First-principles data

Compound, Space group, System, Method, Remark, Result
Pt3CuAl2, #123, -, HSE12s+SOC, -, mean density of states in a window of roughly ±0.2 eV centred on E_F 0.236 states/eV per atom
WMoAl2(110) slab, #99, t_film = 4.6 Å, r2SCAN+rVV10, -, mean density of states in a window of roughly ±0.2 eV centred on E_F 0.341 states/eV per atom
VRh3, P63/mmc, "(0001) surface, 10.7 Å film", DFT-r2SCAN, -, mean density of states in a window of roughly ±0.2 eV centred on E_F 1.093 states/eV per atom
YbHg, #221, -, HISS, doubtful, mean density of states in a window of roughly ±0.2 eV centred on E_F 0.441 states/eV per atom; Fermi-surface average of v_F 9.067 10⁵ m/s
Ti2PtAl3(10-10) slab, #194, t_film = 4.5 Å, DFT-r2SCAN, -, mean density of states in a window of roughly ±0.2 eV centred on E_F 0.780 states/eV per atom; spin polarisation of the electronic states near the Fermi level 7.96 %; largest atomic spin magnetic moment 0.736 μB
Ti2W2C3(001) slab, #12, t_film = 10.3 Å, DFT-HSE06, -, mean density of states in a window of roughly ±0.2 eV centred on E_F 0.300 states/eV per atom
L21 MgNi2Sb(110) slab, -, t_film = 8.6 Å, DFT-HSE06, doubtful, mean density of states in a window of roughly ±0.2 eV centred on E_F 0.327 states/eV per atom
YZrN2(10-10) slab, #166, t_film = 9.5 Å, DFT-HSE06, -, mean density of states in a window of roughly ±0.2 eV centred on E_F 0.250 states/eV per atom
Y4PdCu2Zn(11-20) slab, #166, t_film = 9.8 Å, DFT-r2SCAN, -, mean density of states in a window of roughly ±0.2 eV centred on E_F 0.816 states/eV per atom
Ta4CN, C2/m, "(010) surface, 7.7 Å film", DFT-HSE06, -, mean density of states in a window of roughly ±0.2 eV centred on E_F 0.469 states/eV per atom
Ba2Al(010) slab, #12, t_film = 4.5 Å, vdW-DF2, -, mean density of states in a window of roughly ±0.2 eV centred on E_F 1.877 states/eV per atom
MgIrGe(100) slab, #129, t_film = 12.2 Å, HSE03, -, mean density of states in a window of roughly ±0.2 eV centred on E_F 0.389 states/eV per atom